PBEsol predicts that a neutral Mg monovacancy (8-fold site) in orthorhombic magnesium copper arsenide (MgCuAs) (Pnma, No. 62) (48-atom supercell, elemental reference states) (remark: doubtful) has a defect formation energy of 0.95 eV.
vdW-DF gives Bi substituting for Te (site 1 of 2) in Pt4S3Se3Te2 (P1) (1 in 4) a density of states within about 0.4 eV of the Fermi level of 0.347 states/eV per atom.
vdW-DF2 gives Ti substituting for Si in Ni2SiO4 (Fd-3m) (1 in 4) a net spin moment of the cell of 16 μB and a largest spin moment on one atom of 1.574 μB.
PBEsol predicts that HfCoSi (Pnma) has an energy of formation of -0.93 eV per atom.
PBEsol gives an Al-on-Ge substitution in trigonal Ba3NiGe2O8 (P-3m1, No. 164) (sublattice concentration 1/4) a largest spin moment on one atom of 1.813 μB.
MS-B86bl predicts that a Sb-on-Mg substitution in cubic magnesium titanium oxide (Mg6TiO8) (Fm-3m, No. 225) (sublattice concentration 1/24) (remark: doubtful: it includes the strain energy of another functional's geometry) has a substitution energy of 7.22 eV.
r2SCAN predicts that the (110) surface of tetragonal Y4Au3Zn intermetallic (P4/mmm, No. 123) (film 12.6 angstroms in thickness) has a work function of 3.43 eV.
LDA gives Zn substituting for Ga in La4GaSn3 (Pmm2) (1 in 4) (remark: doubtful: it includes the strain energy of another functional's geometry) a substitution energy of 0.83 eV.